Simulation summary

r2SCAN+rVV10 run on monoclinic As2Se3 (space group P21/c), Ta atom occupying an As lattice site, 4e Wyckoff site, 3 Se neighbours, mean distance 2.42 Å (remark: this charge state isn't settled) finished: nearest-neighbour Ta–Se distance, charge state -2 = 2.51 Å, Ta dopant offset from the lattice site at q = -2 = 0.87 Å